HSE12s run on MgZnSn2Se3Te in Cm finished: cell volume per atom = 28.0 Å^3/atom